First-principles data

Within DFT-r2SCAN, cubic perovskite lanthanum aluminate is found to have a min. optical phonon freq. at Γ (imag. as negative) of 157.0 cm-1.

Within SevenNet-0+D3(BJ) (machine-learned potential), C6ClI2N3O6 (C2) is found to have a min. optical phonon freq. at Γ (imag. as negative) of 16.44 cm-1.

Ni2Cu2InSn (P-6m2) was studied in DFT-PBEsol, where its min. optical phonon freq. at Γ (imag. as negative) equals 31.41 cm-1.

Within PET-OMat-S (machine-learned potential), strontium arsenide (Immm) is found to have a min. optical phonon freq. at Γ (imag. as negative) of 71.95 cm-1.

Ta2W3Ti2 (R-3m) was studied in PET-OMat-S (machine-learned potential), where its min. optical phonon freq. at Γ (imag. as negative) equals 87.21 cm-1.

Zr2Au4Cd3 (C2/m) was studied in PET-MAD-S 1.6 (machine-learned potential), where its min. optical phonon freq. at Γ (imag. as negative) equals 35.06 cm-1.

Ta7Pt6 (R-3m) was studied in DFT-PBEsol, where its min. optical phonon freq. at Γ (imag. as negative) equals 31.93 cm-1.

Within DFT-r2SCAN, Ca2OF2 (P-3m1) is found to have a min. optical phonon freq. at Γ (imag. as negative) of 159.1 cm-1, a mean clamped-ion dielectric constant of 2.715, an orientationally averaged refractive index in the long-wavelength limit of 1.648 and a Δn (ne − no) of -0.060.